Task: estimate the HISS result for interstitial H near the interface of amorphous HfO2 on amorphous InGaZn4O7 (0.5 Å into the amorphous InGaZn4O7 from interface 2, bonded to 1 O at charge +1, bonded to 2 Zn at charge -1, Fermi level at the VBM of amorphous InGaZn4O7, against H2 molecules) (remark: one site in one model; not checked against measurements).
Answer: E_form(q = +1) -4.05 eV

Q: What does optB88-vdW//rev-vdW-DF2 give for CH3N adsorbed on Al/Rh-terminated RhAl(110) (remark: the same calculation in rev-vdW-DF2 missed its lab check)?
A: The formation energy E_f with respect to gaseous CH₄, NH₃ and H₂ is 0.55 eV.

Q: What does DD-PBE0 give for N_O in amorphous In-Ga oxide (In:Ga = 1:5) (at an O site originally bonded to Ga at 1.87 Å, Ga at 1.91 Å, Ga at 1.92 Å, Fermi level at the conduction band minimum, against ½N2 and ½O2) (remark: a learned potential made the glass; not checked against measurements, and a related check on crystals missed; one site in one model)?
A: The E_form, charge state +1 is 5.62 eV and the E_form, charge state -1 is 3.15 eV.

Q: What does r²SCAN give for F_O in amorphous In-Ga oxide (In:Ga = 2:1) (at an O site originally bonded to In at 2.08 Å, In at 2.14 Å, In at 2.15 Å, In at 2.40 Å, Fermi level at the conduction band minimum, against ½F2 and ½O2) (remark: a learned potential made the glass; not checked against measurements; one site in one model)?
A: The E_form, charge state +1 is -1.70 eV.